Formula; Space group; System; Functional; Substitution energy [eV]
GePt2; P31m; Ni_Pt (11-fold site), 1 in 18; PET-OMat-S (machine-learned potential); 0.22